Ba₁₀CuB₅N₁₂ in Pnnm, #58 was studied in r2SCAN+rVV10, where its E_form equals -1.12 eV atom⁻¹.

wolframite-type GaNbO₄ was studied in DFT-HSE06, where its E_form equals -2.41 eV atom⁻¹.

Ag12Ti5SnS18 in C2221 was studied in r2SCAN+rVV10, where its E_form equals -0.72 eV atom⁻¹.

Within r2SCAN+rVV10, Zn2Ti3Se2S6 in P43212 is found to have an E_form of -1.20 eV atom⁻¹.

Sb₂P₉ in C2/c, #15 was studied in vdW-DF3-opt2, where its E_form equals 0.06 eV atom⁻¹.

Within DFT-r2SCAN, ScSiTe in P4/nmm, #129 is found to have an E_form of -0.78 eV atom⁻¹.

ZnF2 in I-42d was studied in DFT-r2SCAN, where its E_form equals -2.39 eV atom⁻¹. Measurements on ZnF2 (P42/mnm) find a formation enthalpy of -764.4 kJ/mol (298 K, fluorine bomb calorimetry).

Within DFT-r2SCAN, Y₂HfO₅ in Pnma, #62 is found to have an E_form of -3.84 eV atom⁻¹.

Within DFT-r2SCAN, Ba4Pt3CuAlSi3 in R3 is found to have an E_form of -0.87 eV atom⁻¹.

Nb2IrAl3 in P63/mmc was studied in DFT-r2SCAN, where its E_form equals -0.70 eV atom⁻¹.

Cs2Cu3Au3S4 in P-1 was studied in r2SCAN+rVV10, where its E_form equals -0.56 eV atom⁻¹.

Within r2SCAN+rVV10, NaCaSb in P-62m, #189 is found to have an E_form of -0.96 eV atom⁻¹.